Computed values

r2SCAN meta-GGA gives LaCdPO (R-3m) a Voigt–Reuss–Hill shear modulus of 46.17 GPa, an E_Hill of 117.4 GPa, a C11 of 150.1 GPa, a C12 of 59.18 GPa and a C13 of 52.33 GPa. MACE-MPA-0 (machine-learned potential) predicts that MgZnHg2Te4 (I-42m) has a cell volume per atom of 34.6 Å³/atom. SevenNet-l3i5 (machine-learned potential) gives Zn2Cd2S3Te (R3m) a heat of formation of -0.59 eV/atom. DFT (PBEsol) predicts that PdMnN2 (I-42d) (uniaxial [100] strain of -3.6%, laterally clamped) has an electronic DOS in a window of about ±0.2 eV centered on the Fermi energy of 0.669 states/eV per atom, a strain energy of 12.38 meV per atom and a σ_uniaxial (tensile > 0) of -10.40 GPa. r2SCAN meta-GGA predicts that HfZr4C4As (I4/mmm) has a cell volume per atom of 14.5 Å³/atom. N12 predicts that lead metastannate (PbSnO3) (R-3) has a threshold energy for strong absorption (10 per micrometer) of 3.256 eV, a R(589 nm) of 16.60 %, a n(589 nm) of 2.375, an extinction coefficient at 589 nm of 0.000, a n(193 nm) of 1.694 and an extinction coefficient at 193 nm of 1.141. PBEsol+SOC gives MoNiF6 (R-3) (+2.4% [0001] uniaxial strain) a total magnetic moment per atom of 0.00 Bohr magnetons per atom. DFT (PBEsol) predicts that CdSrSCl2 (P2/m) has a calculated bandgap of 1.75 eV. r2SCAN meta-GGA gives Al2Ni2PdCu (Amm2) an electronic DOS in a window of about ±0.2 eV centered on the Fermi energy of 0.447 states/eV per atom. HSE06 hybrid DFT predicts that rock-salt CdTe (Fm-3m) (+1.6% uniaxial strain along [001], other dimensions held) has a calculated bandgap of 0.00 eV. Experiment gives unstrained CdTe (phase not stated) a band gap of 1.5 eV (bulk crystal). TASK predicts that SiGe (P-6m2) (biaxial ε∥ = +0.75%, (10-10) plane) has a hole effective mass (harmonic mean over directions) of 0.197 m_e. HSE06 hybrid DFT predicts that GaAlCuTe4 (P222) has a calculated bandgap of 0.00 eV. r2SCAN meta-GGA predicts that CuLi8 (I4/mmm) has an electronic DOS in a window of about ±0.2 eV centered on the Fermi energy of 0.433 states/eV per atom. BEEF-vdW gives NiTiSrAs2 (I-4m2) an electronic DOS in a window of about ±0.4 eV centered on the Fermi energy of 0.418 states/eV per atom. HSE06 hybrid DFT predicts that ZnCoSr2O2Se2 (P3m1) has a cell volume per atom of 20.7 Å³/atom. DFT (PBEsol) gives HfBa2GeO6 (P4/mmm) a calculated bandgap of 1.72 eV.